{"compound": "gas-phase dissociative electron attachment e⁻ + Te(OH)(OEt) → Te(OH)⁻ + OEt", "method": "PBE0-D3(BJ)//ωB97X-D3(BJ)", "remark": "not checked against measurements; a structure keeps a stray imaginary mode", "thermodynamic energy threshold E_thr at 0 K [eV]": 0.45}